Computed values

Rb3Np2O5F2 (Cmmm) by r²SCAN+U => calculated bandgap energy 1.89 eV
BaPb3Ti4O12 (Pmm2) by DFT-HSE06 => calculated bandgap energy 3.13 eV